Simulation summary

tetragonal Cs2AgInCl6 [I4/mmm], Te incorporated on the Cl sublattice, 1/18 substitution
functional: PBEsol
net spin magnetisation per cell: 0.901 μB
largest on-site spin moment: 0.377 μB

Bi3Se4 [R-3m], Ti substituting for Bi (site 1 of 2), 1 in 12
functional: HSE06+D3(BJ)
net spin magnetisation per cell: 2.15 μB
largest on-site spin moment: 1.607 μB

rhombohedral VMn3Se6 [R3], Ti incorporated on the Mn sublattice (site 2 of 3), 1/9 substitution
functional: HSE06
remark: not the ground state
net spin magnetisation per cell: 39.03 μB
largest on-site spin moment: 4.170 μB

rhombohedral ordered In0.5Ga0.5Se0.5Te0.5 [R3m], neutral Ga vacancy (next to 1 In and 3 Se), supercell size: 32 atoms
functional: MS0
remark: doubtful
net spin magnetisation per cell: 1 μB
largest on-site spin moment: 0.077 μB

Ba2SmCu3O6 [P4/mmm], Cl substituting for O (5-fold site), 1 in 24
functional: PBEsol
remark: doubtful
net spin magnetisation per cell: 19.44 μB

tetragonal Sn2TiO4 [P42/mbc], Cd incorporated on the Ti sublattice, 1/4 substitution
functional: PBEsol
remark: doubtful
net spin magnetisation per cell: 0.329 μB
largest on-site spin moment: 0.016 μB

InAl3P3As [Pmm2], neutral P vacancy (site 3 of 3), 64-atom cell
functional: r²SCAN+D4
net spin magnetisation per cell: 1 μB
largest on-site spin moment: 0.065 μB

matlockite-type CaHCl, neutral Ca vacancy, supercell size: 48 atoms
functional: PBEsol
net spin magnetisation per cell: 2 μB
largest on-site spin moment: 0.200 μB

monoclinic SrHOBr [C2/m], N incorporated on the O sublattice, 1/8 substitution
functional: PBEsol
net spin magnetisation per cell: 1 μB
largest on-site spin moment: 0.281 μB

rhombohedral TiCoPtAl [R3m], Ni incorporated on the Pt sublattice, 1/8 substitution
functional: PBEsol
net spin magnetisation per cell: 0.006 μB
largest on-site spin moment: 1.253 μB

rhombohedral Ca4NiO6 [R-3c], Sc incorporated on the Ca sublattice (8-fold site), doped with 12.5% scandium
functional: PBEsol
net spin magnetisation per cell: 1 μB
largest on-site spin moment: 0.684 μB

CsRbTeSe [P3m1], Sb substituting for Te, 1 in 9
functional: PBEsol
remark: doubtful: the moment doesn't fit the electron count, so bands are partly filled on this k-mesh
net spin magnetisation per cell: 1.166 μB
largest on-site spin moment: 0.297 μB

rhombohedral BaSb2B2O7 [R32], Hf incorporated on the Sb sublattice, 1/8 substitution
functional: PBEsol
remark: doubtful: the moment doesn't fit the electron count, so bands are partly filled on this k-mesh
net spin magnetisation per cell: 0.555 μB
largest on-site spin moment: 0.010 μB

monoclinic MgCd2Zn3Te6 [Cm], neutral Cd vacancy (site 1 of 2), supercell size: 36 atoms
functional: PBEsol+D3(BJ)
remark: doubtful
net spin magnetisation per cell: 0.408 μB
largest on-site spin moment: 0.054 μB

rhombohedral BiAlO3 [R3c], V substituting for Bi, 1 in 8
functional: PBEsol
net spin magnetisation per cell: 2 μB
largest on-site spin moment: 1.622 μB

K2NiF4-type Rb2NiF4, Fe incorporated on the Ni sublattice, 1/4 substitution
functional: PBEsol
remark: doubtful: the moment doesn't fit the electron count, so bands are partly filled on this k-mesh
net spin magnetisation per cell: 2.16 μB
largest on-site spin moment: 3.455 μB

rhombohedral CrNbCN [R3m], Sn incorporated on the Nb sublattice, 1/7 substitution
functional: HISS
net spin magnetisation per cell: 15 μB
largest on-site spin moment: 2.592 μB

rhombohedral CuIn4MnSe8 [R3m], neutral In vacancy (6-fold site), supercell size: 28 atoms
functional: HSE06
net spin magnetisation per cell: 5 μB
largest on-site spin moment: 3.959 μB

ZrTiGe2O8 [Cm], neutral Ge vacancy (6-fold site), 36-atom cell
functional: LDA
net spin magnetisation per cell: 4.002 μB
largest on-site spin moment: 0.822 μB

Cs3Na3As2 [R-3m], neutral Na vacancy, 32-atom cell
functional: PBEsol
net spin magnetisation per cell: 1 μB
largest on-site spin moment: 0.234 μB

orthorhombic ordered In0.25Al0.75N [Cmmm], Cd incorporated on the In sublattice, 1/4 substitution
functional: r²SCAN-L
remark: doubtful
net spin magnetisation per cell: 0.273 μB
largest on-site spin moment: 0.032 μB

rhombohedral CaTiF6 [R-3], vanadium incorporated on the Ti sublattice, 1/4 substitution
functional: mBEEF
remark: doubtful
net spin magnetisation per cell: 1 μB

Mg2C [Fm-3m], Pd substituting for Mg, 1 in 32
functional: r2SCAN
net spin magnetisation per cell: 2 μB
largest on-site spin moment: 0.411 μB

trigonal ordered In0.75Al0.25As0.875Sb0.125 [P3m1], Ge incorporated on the As sublattice (site 4 of 7), doped with 14.3% germanium
functional: HSE06
remark: doubtful
net spin magnetisation per cell: 0.246 μB
largest on-site spin moment: 0.082 μB